DFT results

| Compound | Symmetry | Theory | Remark | Formation enthalpy [eV per atom] | measured |
|---|---|---|---|---|---|
| BaSrScTiO6 | F-43m, cubic | MACE-MPA-0 (machine-learned potential) | - | -3.11 | - |
| Ag3PTe4 | Pmn21, orthorhombic | PBEsol+D3 | doubtful: it includes the strain energy of another functional's geometry | 0.28 | - |
| ZrTi2VN4 | R-3m | vdW-DF-cx | doubtful: it includes the strain energy of another functional's geometry | -1.97 | - |
| h-WO3 | P6/mmm, hexagonal | r²SCAN+rVV10 | - | -2.27 | WO3 (P21/c): formation enthalpy -201.45 kcal/mol (298 K, yellow form) |
| FeCo5Ni2 | I4/mmm, tetragonal | WC | doubtful: it includes the strain energy of another functional's geometry | 0.02 | - |
| Ag3Cu7 | P4/mmm | PET-OMAD-S (machine-learned potential) | - | 0.04 | - |
| Ti3Sn | Pmmn, orthorhombic | PET-OMAD-S (machine-learned potential) | - | -0.34 | - |
| ordered In0.6Al0.4As0.6Sb0.4 | Imm2, orthorhombic | PBEsol | - | -0.17 | - |